Calculated properties

H2 adsorbed on Ru(0001) precovered with 3.1 Me-amd per nm², 1.59 nm² cell, Me-amd: N,N'-dimethylacetamidinate by RPBE//rev-vdW-DF2 (remark: the same calculation in rev-vdW-DF2 missed its lab check on clean surfaces; an adsorbed state may be short-lived; it may split as it lands; the clean surface's cell may differ in width) => change in adsorption energy relative to the clean surface (positive = weaker binding) 0.32 eV
AlH3(N(CH3)3) adsorbed on Al/Ni-terminated NiAl(110) precovered with 1.2 iPr-dad per nm², 1.64 nm² cell, iPr-dad: 1,4-diisopropyl-1,4-diazabutadiene by optB88-vdW//rev-vdW-DF2 (remark: the same calculation in rev-vdW-DF2 missed its lab check on clean surfaces) => E_ads (negative if bound) -1.72 eV
SiH(CH3)3* → Si(CH3)3* + H* on Mo(110) already carrying 5.3 × 10¹⁴ Br adatoms/cm², A = 1.12 nm² by harmonic transition-state theory on rev-vdW-DF2 (remark: this method missed its lab check on clean surfaces' barriers; the layer rearranges into a higher form than its reference, and a lower one may exist; any barrier to entering the layer is left out; may be too fast, as any rise to the separated fragments isn't counted) => log10 γ (reaction probability per gas-phase collision with the surface, no blocking by the layer, 300 °C) -2.4
amorphous In-Ga-Zn oxide (In:Ga:Zn = 2:2:1), In atom (bonded to 5 O; 3.69 Å from the defect) at interstitial H (charge +1; as a hydroxyl; nearest metals In at 2.7 Å, Zn at 2.9 Å, In at 3.0 Å, Zn at 3.0 Å and In at 3.0 Å) by LAK on r²SCAN geometries (remark: such values missed their lab check, which had only other elements; a learned potential made the glass; includes a lasting rearrangement of the glass) => ¹¹⁵In nuclear quadrupole coupling constant (C_Q) -112 MHz
gaseous NiF, name: nickel monofluoride by binary-encounter-Bethe (BEB) theory on G0W0 levels//ωB97X-D3(BJ) (remark: not checked against measurements) => total ionization cross section at an incident electron energy of 10 eV 0.0735 Å², total ionization cross section at an incident electron energy of 12 eV 0.387 Å², total ionization cross section at an incident electron energy of 15 eV 1.08 Å², total ionization cross section at an incident electron energy of 20 eV 2.17 Å², total ionization cross section at an incident electron energy of 30 eV 3.65 Å², total ionization cross section at an incident electron energy of 50 eV 5.12 Å²
amorphous In-Ga oxide (In:Ga = 2:1), In atom (bonded to 5 O; 2.32 Å from the defect) at an O vacancy with one H 4.3 Å away (charge -1; as H on metal; the missing O was bonded to 2 In and 1 Ga; the metals nearest to the vacant site are In at 1.8 Å, In at 2.0 Å, In at 2.2 Å, In at 2.3 Å and In at 3.8 Å) by HSE06 on r²SCAN geometries (remark: such values missed their lab check, which had only other elements; a learned potential made the glass; it may ionize in a larger cell; metals trap two of the electrons, and in HSE06 such forms are almost never as stable as charge +1) => ¹¹⁵In nuclear quadrupole coupling constant (C_Q) 205 MHz
amorphous In-Ga-Zn-O (In:Ga:Zn = 3:1:1), Zn atom (bonded to 5 O at 1.92 to 2.23 Å), defect-free, melt-quenched sample 7 by DFT-r2SCAN (remark: such values missed their lab check; a learned potential made the glass) => ⁶⁷Zn NMR quadrupolar coupling parameter C_Q -27.8 MHz, asymmetry ηQ of the quadrupole coupling tensor 0.34
molybdenite (molybdenum disulfide) in P6_3/mmc, no. 194, S-site P complexed with S-site C, 2H polytype, at the measured lattice, charge -1, atom: P with 1 C at 2.10 Å and 3 Mo at 2.43 Å, part of the defect by r²SCAN ΔSCF (remark: such values missed their lab check, which had only other elements) => P 2p core-level binding energy shift relative to substitutional P on the S site in charge state -1 0.75 eV, initial-state component of the P 2p XPS chemical shift, referenced to phosphorus substituting for sulfur in the -1 charge state 0.64 eV, final-state component of the P 2p CLS (vs. P_S with q = -1) 0.11 eV
the gas-phase protolysis Ta(CH3)3Cl2 + CH3SH → Ta(CH3S)(CH3)3Cl + HCl by r²SCAN-D4//ωB97X-D3(BJ) (remark: the same calculation in ωB97M-V missed its lab check on transition metals' reaction enthalpies) => ΔH_rxn at 298 K 63.5 kJ/mol
monoclinic hafnium oxide in P2_1/c, no. 14, Hf-site Ta complexed with O-site N, charge -1, spin 1/2, on the O site with 4 Hf at a mean 2.20 Å, about C1 symmetry, nucleus: O with 3 Hf at 2.14 to 2.22 Å and 1 Ta at 2.18 Å, 2.18 Å from the atom with the most spin by DD-PBE0 on HSE06 geometries => a_iso(¹⁷O) 0.63 MHz, ¹⁷O dipolar hyperfine coupling T (A∥ = a_iso + 2T) -5.27 MHz, e²qQ/h for ¹⁷O -1.39 MHz, spin density integrated over the atom's Voronoi cell 0.051 electrons
reaction SiH2Cl2* → SiHCl2* + H* on Si-terminated PtSi(011) (axes b < a < c) precovered with 4.4 PF3 per nm², A = 1.58 nm² by rev-vdW-DF2 (remark: the layer has a lower arrangement that the search missed; the barrier may be too high, as the path starts above the reactants' lowest state; the layer rearranges into a higher form than its reference, and a lower one may exist; the search may have missed a lower arrangement of the layer) => Si-H bond length in the transition state (breaking bond) 1.65 Å, ν‡ (magnitude of the imaginary frequency, fixed slab) 332 cm⁻¹, net atomic Bader charges summed over the adsorbate in the transition state -0.18 e, ZPVE correction to the forward barrier height -0.08 eV
elementary step C2H5* + O* → C2H4* + OH* on Rh(100) by harmonic transition-state theory on rev-vdW-DF2 (remark: this method missed its lab check on barriers; a lower path, on which other bonds change too, may exist) => log10 of the forward rate constant in site⁻¹ s⁻¹ at 200 °C and unit coverages 5.8, log10 of the forward rate constant in site⁻¹ s⁻¹ at 300 °C and unit coverages 6.9, log10 of the forward rate constant in site⁻¹ s⁻¹ at 400 °C and unit coverages 7.7, log10 of the site-normalized backward rate constant in s⁻¹ at unit coverages, 300 °C 3.6
baddeleyite (zirconia), Zr-site Mg complexed with O-site C, charge 0, spin 1, on the O site with 3 Zr at a mean 2.09 Å, about C1 symmetry, nucleus: Zr with 6 O at 2.11 to 2.20 Å and 1 C at 2.36 Å, 2.36 Å from the atom with the most spin by PBEsol on HSE06 geometries (remark: the isotropic part lacks core polarization) => anisotropic component (A∥ − A_iso)/2 of the ⁹¹Zr hyperfine tensor -5.45 MHz
bare CoSi2(111), ending in a Si-Co-Si trilayer, ordered monolayer of the phosphonic acid C6H7O3P (R-PO(OH)2 → RPO3H* + ½ H2, R = phenyl), surface density 3.28 molecules per nm², 2 in each cell by rev-vdW-DF2 (remark: this kind of calculation missed its lab check; a proton has passed between the heads, so the equation gives their average form) => coating thickness t (highest atom of the surface before coating to highest atom of the monolayer, H ignored) 6.1 Å
the aqueous oxidation of the Ge-Ge bond of GeH2(GeH3)-GeH3 (a cluster model of germanium) by H2O2, no further explicit waters, etchant at 1 mol/L, one-step oxidation by ωB97M-V/C-PCM//B3LYP-D4 (remark: this method missed its lab check; the change with temperature is unreliable; a closed shell was kept, though an open one is lower; B3LYP-D4 and ωB97M-V disagree, so the saddle may be misplaced; probably too high, as this functional overestimates saddles with a long O-O bond; ωB97M-V's barriers for Ge and SiGe are far above those from measured etch rates) => common logarithm of the transition-state theory (TST) rate per bond per second in 1 molar etchant at 80 °C -16.8
amorphous In-Ga-Zn oxide (In:Ga:Zn = 4:2:3), O atom (bonded to 3 In and 1 Zn; 2.86 Å from the defect) at an O vacancy (charge 0; the missing O was bonded to 1 In, 1 Ga and 1 Zn; nearest metals Ga at 1.7 Å, Zn at 1.9 Å, In at 2.4 Å, Zn at 3.0 Å and Zn at 3.5 Å) by DFT-r2SCAN (remark: such values missed their lab check; a learned potential made the glass) => C_Q(¹⁷O) -2.15 MHz, asymmetry ηQ of the quadrupole coupling tensor 0.58
amorphous In-Ga-Zn oxide (In:Ga:Zn = 1:4:1), O atom (neighbours Ga at 1.87 Å (which has 4 O), Ga at 2.04 Å (6 O), In at 2.08 Å (5 O)), defect-free, quenched sample 2, 1 eV broadening, energy scale calibrated to ZnO's measured peak by r²SCAN with a full core hole (remark: such values missed their lab check; a learned potential made the glass) => O K-edge onset energy (σ = 0.25 Mb) 531.97 eV, intensity-weighted mean energy of the O K-edge absorption (528–548 eV) 538.49 eV, O K-edge XAS peak position (1st of 3 peaks) 535.4 eV, O K-edge absorption peak energy (2nd of 3 peaks) 539.0 eV, oxygen K-edge NEXAFS peak position (3rd peak out of 3) 543.9 eV
zinc-blende indium phosphide, P on the In site complexed with P-site C, charge 0, spin 1/2, about Cs symmetry, nucleus: P with 1 P at 2.37 Å and 3 In at 2.60 to 2.67 Å, 3.8 Å from the atom with the most spin, mean of 2 alike by DFT-HSE06 => spin density integrated over the atom's Voronoi cell 0.085 electrons, PAW-sphere s spin population of the atom 0.009 electrons, p-orbital spin population in the atom's PAW sphere 0.034 electrons, integrated d spin density inside the atomic PAW sphere 0.002 electrons
hexagonal lanthanum oxide, O-site N complexed with La-site Ge, charge +3, spin 1/2, on the O site with 4 La at a mean 2.39 Å, about C1 symmetry, nucleus: N with 1 O at 1.35 Å, 1 Ge at 1.91 Å and 2 La at 2.71 to 2.86 Å, part of the defect and with the most spin by DD-PBE0 on HSE06 geometries (remark: the sign means little, as η is near 1) => CQ(¹⁴N) 4.01 MHz
2H-MoTe2 in P63/mmc, interstitial W, with the pure elements as reservoirs by r²SCAN+rVV10 with HSE06 band edges (remark: a lower state may be missing; not checked against measurements) => defect formation enthalpy with the Fermi energy at midgap 3.21 eV, equilibrium charge state for a mid-gap Fermi level 1 e
bilayer of GaSe-type Ga2SSe (Se-Ga-Ga-S from the bottom) on SnS2 with its upper layer shifted 1/6 of the cell's long diagonal from AbC CbbC stacking, letters from the bottom, anions uppercase, strained to a common lattice, AbC AccA reached at 1/3 by r²SCAN+rVV10 (remark: not checked against measurements) => energy relative to AbC AccA stacking 43.61 meV per unit cell, interlayer distance between facing atomic planes 3.568 Å, electrostatic potential jump from the vacuum below to the vacuum above -190.4 mV
bixbyite In2O3 in Ia-3, Si on In's site next to a vacancy of O, charge +3, C1 symmetry, local vibrational mode: the highest of 4 by DFT-r2SCAN (remark: its lab check passed, but had no case like this) => harmonic vibrational wavenumber 836 cm⁻¹, wavenumber ν̃ in the harmonic approximation (Si-30 replacing Si-28 on the defect's Si site) 825 cm⁻¹
α-quartz GeO2 in P3121, F on O's site, net spin 1 μB at charge 0 and 0 μB at charge -1, in a metastable form at charge 0 by DD-r²SCAN (remark: one charge is never the lowest (negative U); it has rearranged away from the named sites; the carrier moves to other atoms on the way, and a lower barrier may exist; one vibration describes it poorly; such barriers missed their lab check, and real ones can be far lower) => nonradiative hole capture barrier in the Marcus approximation, charge state -1 before capture 0.63 eV
α-quartz SiO2(0001) with 9.7 geminal silanols per nm², etch step (*O)SiF3 + HF(g) + NH3(g) → *OH + NH3(g) + SiF4(g) (HF breaking the last Si-O back bond, with NH3 as the proton's relay; once the site has reacted with 1 HF), 1.44 nm² cell by transition-state theory on ωB97M-V//r²SCAN+rVV10 with a CCSD(T) cluster correction (remark: r2SCAN+rVV10 missed its lab check on barriers; a barrierless path may exist; a lower path may exist; the products lie above the transition state) => log10 of the rate constant (s⁻¹) from an intermediate at 25 °C -5.6, log10 of the rate constant (s⁻¹) from an intermediate at 250 °C 2.8, log10 of the rate constant (s⁻¹) from an intermediate at 600 °C 7.4